r²SCAN run on Sc2MnNi2 in C2/m, neutral Mn vacancy, 30-atom cell finished: mean outward relaxation of the nearest neighbours around the defect = 0.036 Å, largest host-atom relaxation distance = 0.041 Å
GGA-PBEsol run on monoclinic Al4BN4P in Cm finished: formation energy per atom = -0.94 eV per atom